PBEsol+D4 predicts that zinc-blende AlAs (F-43m) (+2% biaxial strain in the (111) plane) has a strain energy per atom of 8.792 meV per atom and an avg. in-plane stress (+ = tension) of 3.055 GPa.
GGA-PBEsol gives IrScSi (P-62m) a mean atomic volume of 15.4 Å³/atom.
PET-MAD-S 1.6+D3(BJ) (machine-learned potential) gives Ga2InAs3 (C222) an average κ_L at room temperature of 17.07 W/(m·K) and a direction-averaged lattice contribution to the thermal conductivity at room temperature with every element isotopically pure of 17.17 W/(m·K).
r²SCAN predicts that Mg2PN3 (Cmc21) (-0.5% uniaxial strain along [001]) (remark: without LO-TO splitting) has a highest optical phonon frequency at Γ of 1003 1/cm.
PET-OMat-S (machine-learned potential) gives CoB (P63/mmc) (on the lattice of PtB) a frequency of the lowest Γ-point optical mode (negative values denote imaginary frequencies) of 93.38 1/cm.
GGA-PBEsol gives Nb2PtCu (I4/mmm) (remark: without LO-TO splitting) a highest optical phonon frequency at Γ of 254 1/cm.
r²SCAN gives α-strontium metasilicate (C2/c) (remark: without LO-TO splitting) a highest optical phonon frequency at Γ of 1149 1/cm.
GGA-PBEsol gives ScAgGeS4 (I-4) (cell parameters taken from AgAlGeS4) a frequency of the lowest Γ-point optical mode (negative values denote imaginary frequencies) of 37.19 1/cm.
GGA-PBEsol predicts that Ti3C2As (P6_3/mmc) has a frequency of the lowest Γ-point optical mode (negative values denote imaginary frequencies) of 98.48 1/cm, a phonon-limited in-plane resistivity ρ_ab at room temperature of 43.41 uOhm cm, a phonon-limited resistivity along the c axis at room temperature of 31.66 uOhm cm, a total EPC strength λ of 0.675 and a 300 K electron mean free path of 3.486 nm.
DD-r²SCANH predicts that w-aluminium nitride (+1% axial strain in the [0001] direction) has a calculated E_g of 6.67 eV. When unstrained AlN (wurtzite, P63mc) is measured, the band gap is 6.2 eV (300 K, direct).
HSEsol predicts that Ru2TbB2 (I4/mmm) (-1.5% strain along [110], no Poisson relaxation) has a calculated E_g of 0.00 eV.
BLYP gives SnMo2C (P-6m2) a ΔE_f of 0.28 eV/atom.
MACE-MPA-0 (machine-learned potential) predicts that AuCuAg (P3m1) has a ΔE_f of 0.04 eV/atom.
r²SCAN predicts that Na4H4TeS3 (P1) has a m_e* of 0.32 m₀.
HSE gives GaBa3O (Pm-3m) a frequency of the lowest Γ-point optical mode (negative values denote imaginary frequencies) of 31.48 1/cm.
HSE gives TiHfCN (Pmma) (remark: doubtful: it includes the strain energy of another functional's geometry) a ΔE_f of -1.17 eV/atom.